DFT results

With DFT-HSE06, we obtain for Cr_Si in α-quartz SiO₂ in No. 154 (charge -2, spin 2, about C2 symmetry, nucleus: Si with 4 O at 1.55 to 1.65 Å, 3.12 Å from the atom with the most spin, mean of 2 alike) a N↑ − N↓ in the atom's Voronoi cell of 0.006 electrons, an integrated s spin density inside the atomic PAW sphere of 0.002 electrons, a PAW-sphere p spin population of the atom of 0.002 electrons and a d contribution to the site's PAW-sphere spin magnetisation of 0.002 electrons.
Calculations on the gas-phase reaction PMe → P + Me with ωB97M(2)//PBE0-D3(BJ) yield a bond dissociation enthalpy at 298 K of 264.6 kJ mol⁻¹.